DFT results

monoclinic HfO2 [P21/c], Al on Hf's site next to interstitial F, charge -1, spin 1/2, about C1 symmetry, nucleus: O with 3 Hf at 2.06 to 2.13 Å, 2.49 Å from the atom with the most spin by DFT-HSE06 (remark: this charge is never the stable one) → principal component of A(¹⁷O) with the smallest absolute value -0.46 MHz, intermediate-magnitude principal value of the ¹⁷O hyperfine tensor -0.59 MHz, oxygen-17 hyperfine interaction tensor eigenvalue farthest from zero -18.6 MHz, core contribution to the ¹⁷O Fermi contact term 4.80 MHz
cubic diamond (carbon), interstitial hydrogen atom complexed with an interstitial hydrogen atom, charge 0, C3v symmetry, local vibrational mode: the 3rd highest of 3, a bend or wag of H across its bond to C, 2-fold degenerate by DFT-r2SCAN → ν<sub>harm</sub> 1865 cm⁻¹, harmonic frequency from the reduced set of displacements used to compare functionals 1868 cm⁻¹
CoO_ads → Co_ads + O_ads on the (0001) surface of cobalt by r2SCAN+rVV10//rev-vdW-DF2 (remark: the same calculation in rev-vdW-DF2 missed its lab check; the saddle has no imaginary mode on a rigid slab) → forward activation barrier from the adsorbed reactant 0.19 eV
orthorhombic TaNi<sub>3</sub> [Pmmn, No. 59], r2SCAN structure, axes a < c < b by PBEsol + Boltzmann transport with a constant mean free path (remark: the same calculation in r2SCAN missed its lab check; so anisotropic that a polycrystal's value can lie far from the mean) → low-field ordinary Hall constant at 295 K for a field applied along the a direction (positive if hole-like) 2.59 ×10⁻¹⁰ m³/C, weak-field ordinary Hall coefficient at 295 K with the magnetic field along the b axis 1.18 ×10⁻¹⁰ m³/C, 295 K low-field ordinary Hall coefficient (B along c, electrons negative, holes positive) -0.134 ×10⁻¹⁰ m³/C, 295 K ordinary Hall coeff. (low field, avg. over directions, − for electrons, + for holes) 1.21 ×10⁻¹⁰ m³/C